Calculated properties

r2SCAN+U run on orthorhombic praseodymium orthochromite(1 2 1) finished: anion-site hydrogen adsorption energy ΔE_ads = -0.34 eV
r2SCAN+U run on triclinic Ti4VO8(1 0 -1) [No. 1] finished: anion-site hydrogen adsorption energy ΔE_ads = 0.07 eV
r2SCAN+U run on triclinic V4Si4O13(0 0 1) [No. 2] finished: anion-site hydrogen adsorption energy ΔE_ads = -0.15 eV
r²SCAN run on rhombohedral Ba4IrO6(11-20) [No. 167] finished: anion-site hydrogen adsorption energy ΔE_ads = -0.89 eV